At the DD-RSH-CAM level, the Li_i defect in trigonal Te shows a shortest Li–Te bond length, q = +1 of 2.79 Å.